First-principles data

| compound | space group | method | result |
|---|---|---|---|
| Mo8O21 | R-3m | r2SCAN+U | computed minimum direct energy gap 0.86 eV |
| Al3Sn2F17 | Cm | HSE | computed minimum direct energy gap 6.33 eV |
| rhombohedral Hf$_{2}$MoO$_{7}$ | R3m | r2SCAN+rVV10 | computed minimum direct energy gap 3.03 eV |
| BiAlO3 | Cm | HSE | computed minimum direct energy gap 3.58 eV |
| orthorhombic Ba$_{4}$As$_{2}$Te | Pnma | HSE | computed minimum direct energy gap 1.69 eV |
| GeBO2 | C2 | HSE | computed minimum direct energy gap 0.72 eV |
| cubic Sc$_{2}$HfSi$_{3}$O$_{11}$ | Pn$\bar{3}$ | r²SCAN | computed minimum direct energy gap 3.94 eV |
| triclinic LaAg$_{3}$SnO$_{5}$ | P1 | r2SCAN+rVV10 | computed minimum direct energy gap 0.62 eV |
| orthorhombic AuNO$_{3}$ | Cmcm | HSE | computed minimum direct energy gap 1.91 eV; computed band gap including spin-orbit coupling 1.78 eV |
| orthorhombic LaMg$_{2}$GaO$_{5}$ | Cmcm | r²SCAN | computed minimum direct energy gap 4.45 eV |
| FeInIrS5 | P2/m | HSE06+D3 | computed minimum direct energy gap 1.27 eV; calculated density 5.81 g cm⁻³ |
| Na3InSnVO6 | C2 | r2SCAN+U | computed minimum direct energy gap 0.59 eV |
| FeTlO₂ | No. 190 | HSE | computed minimum direct energy gap 2.86 eV |
| trigonal RbPt$_{2}$S$_{3}$ | P$\bar{3}$m1 | HSEsol | computed minimum direct energy gap 2.32 eV; calculated density 6.60 g cm⁻³ |
| B46C13 | P1 | HSE | computed minimum direct energy gap 3.89 eV |
| monoclinic Mg$_{3}$GaN$_{3}$ | Cc | HSE | computed minimum direct energy gap 2.58 eV |
| orthorhombic aluminum orthophosphate (AlPO$_{4}$) | Fddd | HSE | computed minimum direct energy gap 7.41 eV |
| LaMg2MnGaP4 | P3 | r2SCAN+rVV10 | computed minimum direct energy gap 0.07 eV |
| GeTc2O6 | P-31m | HSE | computed minimum direct energy gap 2.93 eV |
| triclinic BaNi$_{2}$TiO$_{6}$ | P1 | r2SCAN+U | computed minimum direct energy gap 0.64 eV |
| monoclinic TiGe$_{3}$N$_{5}$ | P2$_{1}$/m | r²SCAN | computed minimum direct energy gap 1.30 eV |
| orthorhombic Ga$_{2}$CrO$_{5}$ | Pnnm | r2SCAN+U | computed minimum direct energy gap 2.40 eV |
| YScO2(O2) | Imma | r²SCAN | computed minimum direct energy gap 3.11 eV |
| rhombohedral strontium dicarbide (SrC$_{2}$) | R$\bar{3}$m | HSE | computed minimum direct energy gap 0.35 eV |
| tetragonal NbV$_{3}$O$_{10}$ | P$\bar{4}$m2 | HSE | computed minimum direct energy gap 2.61 eV |
| orthorhombic LiNiOF | Pmmn | r2SCAN+U | computed minimum direct energy gap 3.77 eV |
| rhombohedral YMg$_{3}$N$_{3}$ | R$\bar{3}$m | r²SCAN | computed minimum direct energy gap 1.54 eV |
| monoclinic Ni$_{2}$SiO$_{5}$ | C2 | r2SCAN+U | computed minimum direct energy gap 0.47 eV |
| Ba3Sr4Gd3Y3PtTe12 | R3 | HSE | computed minimum direct energy gap 0.28 eV |
| cubic Cs$_{4}$SiTe$_{4}$ | P$\bar{4}$3m | HSE | computed minimum direct energy gap 2.41 eV |
| tetragonal MgGe$_{2}$Se$_{5}$ | I$\bar{4}$2d | r2SCAN+rVV10 | computed minimum direct energy gap 2.07 eV |
| (ClOF3)(ClF3) | P212121 | HSE | computed minimum direct energy gap 4.99 eV |